{"formula": "Ga₃O₃N", "sg": "R3̄m", "xc": "r2SCAN shifted to the HSE06 gap", "onset of direct absorption at 1 per μm [eV]": 4.17, "theoretical onset above band gap [eV]": 0.74, "onset of direct absorption at 10 per μm [eV]": 5.04, "direct absorption at 589 nm [per μm]": 0.00, "efficiency of an ideal solar cell 0.5 μm thick by direct absorption [%]": 0.0}
{"formula": "C₁₆H₁₂FNO₅S", "sg": "P1̄", "xc": "r2SCAN+rVV10", "field gradient Vzz (N) [×10²¹ V/m²]": -8.23, "field gradient's asymmetry (N)": 0.14, "quadrupole coupling size (N) [MHz]": 4.07, "highest NQR line (N) [MHz]": 3.19, "field gradient Vzz (S) [×10²¹ V/m²]": 9.56, "field gradient's asymmetry (S)": 0.17}
{"formula": "KOsH₂Cl₈", "sg": "P1̄", "xc": "r2SCAN+rVV10", "energy above hull [meV/atom]": 12, "cohesive energy [eV/atom]": 3.02, "density [g/cm³]": 3.12, "formation energy with spin-orbit coupling [eV/atom]": -0.965}
{"formula": "RbPt₂Se₃", "sg": "R3̄m", "xc": "r2SCAN+rVV10", "hole mass (in the ab plane) [m_e]": 1.4, "hole mass (along c) [m_e]": 1.8}